{"formula": "O* on +10.5%-strained Al_ML/Zr/Al(111)", "xc": "PET-MAD (a learned potential)", "adsorption energy E_ads of O at 1/4 monolayer [eV]": -5.62, "incremental adsorption energy of O from 1/4 to 1/2 ML coverage [eV]": -5.81, "adsorption energy E_ads of the O added between 1/2 and 1 ML [eV]": -6.27, "ν(O–surface) at 1/4 ML coverage [cm⁻¹]": 267}
{"formula": "Mo Σ3(112) grain boundary (structure 2) with O at interstitial site 1", "xc": "PET-MAD (a learned potential)", "segregation energy normalised per defect [eV]": -2.18, "GB energy [J/m^2]": -2.27, "excess free volume [Å]": 0.492}